At the DFT-r2SCAN level, K migration by the vacancy mechanism in TiSi2 (Cmcm) (on Si's site, paired with a vacancy of Si, axes a < c < b) shows a Bader charge of K (in the lowest state) of 0.52 e, a magnetic moment of K (in the lowest state) of 0 μB, a relaxation volume (in the lowest state) of 9.2 Å³, a shortest K-Ti distance (in the lowest state) of 2.59 Å and a shortest K-Si distance (in the lowest state) of 2.86 Å.